Compound  Space group  Theory  Shear elastic modulus [GPa]  Elastic modulus [GPa]
Al<sub>7</sub>O<sub>10</sub>  C2/m, no. 12  r²SCAN  81  204
LiAl3SiB2O10  Pc  r²SCAN  165  400
Fe6GaSb3  P63/m  r²SCAN  34  89
SrNdGaO<sub>4</sub>  Aem2, no. 39  r²SCAN  81  205
YSnS2I  Pnma  r2SCAN+rVV10  11  28
ThIrIn  P-62m, no. 189  r²SCAN  43  117
Zr<sub>2</sub>GeSi<sub>3</sub>  Amm2, no. 38  r²SCAN  96  229
LuScC  R-3m, no. 166  r²SCAN  49  122
Y<sub>2</sub>NiHfO<sub>6</sub>  P2<sub>1</sub>/c, no. 14  r2SCAN+U  77  202
Y<sub>5</sub>AgCdBi  Fmmm, no. 69  r²SCAN  30  78
Mg2HfTi2CN4  R-3m  r²SCAN  163  390
Zr<sub>2</sub>N<sub>2</sub>Po  P2<sub>1</sub>/m, no. 11  r²SCAN  33  88